## PbVAsO6 (P312)
r2SCAN+rVV10 results
formation energy per atom: -1.85 eV per atom

## Sc3PdCu2Zn3 (P-62m)
SevenNet-0 (machine-learned potential) results
formation energy per atom: -0.47 eV per atom

## Cu2HgGeTeS3 (Cm)
r2SCAN meta-GGA results
formation energy per atom: -0.30 eV per atom

## Ga6P5As (P31m)
PET-MAD-S 1.6+D3(BJ) (machine-learned potential) results
formation energy per atom: -0.49 eV per atom

## Sc2NiGa (P4/mmm)
r2SCAN meta-GGA results
formation energy per atom: -0.59 eV per atom

## BiTeS (C2/m)
r2SCAN meta-GGA results
remark: doubtful: it includes the strain energy of another functional's geometry
formation energy per atom: -0.26 eV per atom

## Ta4CN3 (P-6m2)
vdW-DF2 results
remark: doubtful: it includes the strain energy of another functional's geometry
formation energy per atom: -0.82 eV per atom

## Ru2PtGa3 (P4/mmm)
DFT (PBEsol) results
formation energy per atom: -0.43 eV per atom

## Rh4CoNi5 (C2/m)
AM05 results
remark: doubtful: it includes the strain energy of another functional's geometry
formation energy per atom: 0.08 eV per atom

## LaScVAsO8 (I-4m2)
HSE06 hybrid DFT results
formation energy per atom: -2.76 eV per atom

## MnSn4TeSe4 (I4/m)
DFT (PBEsol) results
formation energy per atom: -0.34 eV per atom

## YZn2Al2 (I4/mmm)
r2SCAN+SOC results
formation energy per atom: -0.47 eV per atom

## MgHf3Ti2Ni6 (Immm)
DFT (PBEsol) results
formation energy per atom: -0.40 eV per atom

## Sc2InN3 (P4/nmm)
HSE06 hybrid DFT results
formation energy per atom: -1.32 eV per atom

## Hf3Pt2NiAl3 (P-62m)
OFR2 results
formation energy per atom: -0.93 eV per atom

## Ni2Au3CuSn6 (P-31m)
AM05 results
remark: doubtful: it includes the strain energy of another functional's geometry
formation energy per atom: -0.14 eV per atom

## BiSbAsP (P1)
r2SCAN meta-GGA results
formation energy per atom: 0.05 eV per atom

## ordered Ta0.25Nb0.75Pt2 (Immm)
HSE06 hybrid DFT results
remark: doubtful: it includes the strain energy of another functional's geometry
formation energy per atom: -0.87 eV per atom

## NdTeCl (P4/nmm)
SCAN+rVV10 results
formation energy per atom: -2.17 eV per atom

## Pd5Ag3 (Cmmm)
HSE06 hybrid DFT results
formation energy per atom: -0.09 eV per atom

## Rb2TiBr4Cl2 (I4/mmm)
HSE06 hybrid DFT results
formation energy per atom: -1.77 eV per atom

## Nb4InB2P (P-6m2)
DFT (PBEsol) results
formation energy per atom: -0.68 eV per atom

## CsTiTe2 (C2/c)
DFT-LDA results
remark: doubtful: it includes the strain energy of another functional's geometry
formation energy per atom: -0.80 eV per atom

## NaAg3Te4O14 (C2/m)
SevenNet-0 (machine-learned potential) results
formation energy per atom: -0.86 eV per atom